Simulation summary

Formula & Symmetry & Case & Functional & Remark & Result \\
\hline
Ir$_3$MgV$_2$ & #123 & cell parameters taken from V$_2$Ir$_3$Al & LDA (VWN) & - & calculated band-gap energy 0.00 eV \\
HgPb$_3$S$_2$Te$_2$ & #156 & cell parameters taken from Cd$_3$HgS$_2$Te$_2$ & DFT (PBEsol) & without LO-TO splitting & highest phonon wavenumber at q = 0 (without LO–TO splitting) 261 cm^-1 \\